r2SCAN predicts that Ag2InGaTe3Se (space group P1, #1) has an enthalpy of formation of -0.39 eV/atom.

r²SCAN+rVV10 gives Ba2HgGe (space group Fm-3m) an enthalpy of formation of -0.66 eV/atom.

PBEsol predicts that Ir2Be3 (space group I4/mmm, #139) has an enthalpy of formation of -0.55 eV/atom.

HSE06 gives CsGaSi7Te12 (space group R3, #146) an enthalpy of formation of -0.26 eV/atom.

r2SCAN predicts that Nb7MoC8 (space group Fm-3m, #225) has an enthalpy of formation of -0.54 eV/atom.

r2SCAN gives GdLuO3 (space group C2, #5) an enthalpy of formation of -3.78 eV/atom.

r2SCAN predicts that MnGeO4 (space group P2/c, #13) has an enthalpy of formation of -1.88 eV/atom.

r2SCAN predicts that WMo3Re4 (space group Pm, #6) has an enthalpy of formation of 0.02 eV/atom.